Computed values

We ran HSE on Ag on Zn's site next to N on O's site in wurtzite ZnO (P63mc) (charge +3, spin 1/2, about Cs symmetry, nucleus: Zn with 3 O at 1.89 to 1.93 Å, 2.82 Å from the atom with the most spin, mean of 2 alike) (remark: the isotropic part lacks core polarization) and found that its a_iso(⁶⁷Zn) is 2.92 MHz and its b(⁶⁷Zn) (hyperfine convention A∥ = a + 2b) is 1.08 MHz.